Simulation summary

tetragonal TiSb2 (titanium diantimonide) (No. 140) by PBEsol => near-Fermi-level density of states (DOS, window half-width ≈ 0.4 eV) 0.410 states/eV per atom